Crystal & Space group & Case & Theory & Remark & Result \\
\hline
Sc8As3SeS4 & R-3m & tin replacing arsenic, substituted fraction x = 1/6 & PET-OMat-S (machine-learned potential) & - & ΔE_sub 2.1 eV \\
(100)-oriented SrPd2Sb surface & Pnma & thickness t = 11.6 Å & r2SCAN meta-GGA & - & surface formation energy 1.0 J m⁻² \\
CaPdF5 & C2/c & oxygen replacing fluorine (site 1 of 3), 5% O-doped & HISS & - & computed widest band gap in the vicinity of the Fermi level 3.258 eV; computed HOMO-LUMO gap 3.258 eV \\
In3Ga5P7As & Cm & - & r2SCAN meta-GGA & - & computed widest band gap in the vicinity of the Fermi level 1.329 eV; computed HOMO-LUMO gap 1.329 eV \\
Y2AuAg3 & P4mm & - & r2SCAN meta-GGA & - & cell volume per atom 21 A^3/atom \\
Mg2Ga2Al3 & C2/m & (100) surface, 9.5 Å film & r2SCAN meta-GGA & - & surface formation energy 0.7 J m⁻² \\
(110)-oriented BaHfSe3 surface & Cmcm & thickness t = 10.0 Å & HSE06 hybrid DFT & - & average distance from each atom to its closest neighbor 2.676 Å; film thickness (nucleus to nucleus) 9.826 Å; min. internuclear distance 2.411 Å \\
(110)-oriented Au5Cu4Ge surface & P4/mmm & thickness t = 4.4 Å & BEEF-vdW & - & work function Φ 5.1 eV \\
(110)-oriented YLuS3 surface & Cmcm & thickness t = 10.7 Å & r2SCAN meta-GGA & - & surface formation energy 1.1 J m⁻² \\
(010)-oriented TaRu3Co2Al4 surface & Amm2 & thickness t = 8.4 Å & r2SCAN meta-GGA & doubtful & surface formation energy 2.4 J m⁻² \\
NiCuAl4 & P-3m1 & neutral Cu vacancy, 24-atom cell, from the pure elements & LAK & doubtful: it includes the strain energy of another functional's geometry & ΔEf 1.0 eV \\
H6CdI2C2N2O2 & P-1 & phosphorus replacing carbon, substituted fraction x = 1/4 & rSCAN & - & computed widest band gap in the vicinity of the Fermi level 1.453 eV; computed HOMO-LUMO gap 1.453 eV \\